According to DFT-r2SCAN, Pd3NiGe4 (space group Pm) has a volume of 15 Å³/atom.